Computed values

We ran PBEsol on migration of zirconium in the plane of the coincidence interface between Ir(111) and the Ti-terminated (111) face of TiN (matched at 16:13 surface cells, rotated by 13.9°, TiN strained by 0.8% and 0.8%) (remark: the same calculation in r2SCAN missed its lab check; an idealized interface; metastable, as the host can rebuild around the defect) and found that its diffusion barrier of the Zr_IrV_Ir pair along [1̄01] is 2.80 eV and its diffusion barrier of the Zr_IrV_Ir pair along [12̄1] is 2.80 eV.